At the rev-vdW-DF2 level, HCO on the (211) surface of iridium precovered with 9.1 CO species per nm² (supercell area of 1.09 nm²) shows a shortest adsorbate-to-substrate C–Ir bond distance of 1.97 angstrom, a shortest adsorbate-to-substrate O–Ir bond distance of 2.18 angstrom, a length of the C–H bond in the adsorbed state of 1.11 angstrom and a length of the C–O bond in the adsorbed state of 1.26 angstrom.